DFT results

LDA run on δ-Al3Ni2, (11-20) surface, 8.0-Å-thick slab (remark: doubtful) finished: DOS near E_F (about ±0.2 eV) = 0.479 states/eV per atom
r²SCAN+rVV10 run on AlCo8 (I4/mmm), (101) surface, 9.4-Å-thick slab finished: DOS near E_F (about ±0.2 eV) = 0.702 states/eV per atom, spin polarisation in the vicinity of the Fermi level = -61.36 %, maximum atom-resolved spin moment = 2.033 μB
GGA-PBEsol run on RhCoAl2 (Fm-3m), (110) surface, 16.4 Å film finished: DOS near E_F (about ±0.2 eV) = 0.396 states/eV per atom
GGA-PBEsol run on BaMg5Pt2 (Immm) finished: DOS near E_F (about ±0.2 eV) = 0.531 states/eV per atom
r²SCAN+SOC run on PtRh2Ru (I4/mmm), (100) surface, 3.8-Å-thick slab finished: DOS near E_F (about ±0.2 eV) = 1.766 states/eV per atom
r²SCAN run on U2TlSe6 (Immm) finished: DOS near E_F (about ±0.2 eV) = 0.229 states/eV per atom, spin polarisation in the vicinity of the Fermi level = 62.42 %, maximum atom-resolved spin moment = 2.018 μB
r²SCAN+SOC run on AsScTe (P4/nmm) finished: DOS near E_F (about ±0.2 eV) = 0.337 states/eV per atom
LDA run on Hf2TiC2 (C2/m) finished: DOS near E_F (about ±0.2 eV) = 0.389 states/eV per atom